First-principles data

crystal; symmetry; case; functional; remark; result
FeCo2Pt; Pmmm; (110) surface, 8.4 Å film; MACE-MPA-0 (machine-learned potential); -; γ_surf 1.79 J/m^2
SSe3Sn2; -; vanadium on the Sn site (next to 6 Se) in a sheet, 1 in 12; DFT-PBE; -; computed occupied-unoccupied gap 0.000 eV
orthorhombic Ag2BaS4Sn; I222, no. 23; (0 0 1) face, 8.3 Å film; PBEsol+D3(BJ); doubtful: it includes the strain energy of another functional's geometry; γ_surf 0.61 J/m^2
cubic Mo; Im-3m, no. 229; -; AM05; -; electronic DOS in a window of about ±0.4 eV centered on the Fermi energy 0.588 states/eV per atom
B6C3SeS2; -; Te substituting for S in a sheet, 1 in 6; SCAN; doubtful; EA 3.45 eV
tetragonal Cu4KS3; P4/mmm, no. 123; Br on the S site (8-fold site), 1 in 12; vdW-DF-cx; doubtful; electronic DOS in a window of about ±0.4 eV centered on the Fermi energy 0.326 states/eV per atom
monoclinic LiNa2O6Rh3; C2/m, no. 12; (0 1 0) face, 14.1 Å film; r2SCAN0; doubtful: the step to a band edge, which was taken from another method's bands, may not hold here; computed direct band gap 2.245 eV
B2 ScRh; Pm-3m; neutral Rh vacancy, 32-atom cell; DFT-PBEsol; doubtful; M_tot per cell 0.944 μB
monoclinic Al2As3GaIn3Sb3; Cm, no. 8; Ge on the In site (site 2 of 2), 11.1% Ge; DFT-r2SCAN; -; electronic DOS in a window of about ±0.4 eV centered on the Fermi energy 0.108 states/eV per atom
cubic Hf3N4Zr; Pm-3m, no. 221; C on the N site (next to 6 Hf), 1 in 16; DFT-PBEsol; -; substitutional energy 1.37 eV
Hf4Tl2Sn; Cmmm; -; SCAN; -; computed band-gap energy 0.00 eV
orthorhombic CoCuSi2; Pmc2_1, no. 26; -; DFT (LDA); doubtful: it includes the strain energy of another functional's geometry; heat of formation -0.31 eV atom⁻¹